First-principles data

Within PBEsol on HSE06 geometries, a defect pair of a vacancy on the nitrogen sublattice and manganese substituting for gallium (V_N–Mn_Ga) in hexagonal GaN (charge -1, spin 2, about C1 symmetry, nucleus: Mn with 3 N at 2.10 to 2.14 Å, part of the defect and with the most spin) (remark: transition-metal guests' couplings missed their lab check; may be spin-contaminated; the orbital term is left out, and may be large) is found to have a ⁵⁵Mn isotropic hyperfine coupling constant of -88.2 MHz and an axial hyperfine constant b(⁵⁵Mn) (A∥ = A_iso + 2b) of 16.3 MHz.